DFT results

ordered K₀.₂₅Rb₀.₇₅LiTe (#107), (001)-plane biaxial strain: -0.5%; PBEsol; electron effective mass: 0.23 m_e
rhombohedral LaAlO3 (R-3c); HSE06; electron effective mass: 0.61 m_e
C22H8S6 (P-1); r²SCAN+D3(BJ) (remark: doubtful); electron effective mass: 8.57 m_e
W3MoO12 (I4mm), at 6 GPa; PBEsol (remark: doubtful); electron effective mass: 0.23 m_e
scheelite-type CaMoO4 (I41/a), +0.8% biaxial strain in the (100) plane; r²SCAN; electron effective mass: 2.68 m_e
Cs₂AuH₅ (#107), (001)-plane biaxial strain: -2%; TASK; electron effective mass: 0.89 m_e
BaBiSe₂F (#129), +1.5% [110] uniaxial strain; r²SCAN; electron effective mass: 0.16 m_e
ordered SrSn₀.₅Ge₀.₅P₂ (#82); WC; electron effective mass: 0.51 m_e
C16H10CdN4S4 (C2); LDA; electron effective mass: 0.89 m_e
C₅H₄N₂O₃S₂ (#2); rVV10; electron effective mass: 2.35 m_e
AuNCO (Pm); rev-vdW-DF2; electron effective mass: 0.72 m_e
germania (#12), -0.5% [001] uniaxial strain; PBEsol; electron effective mass: 0.54 m_e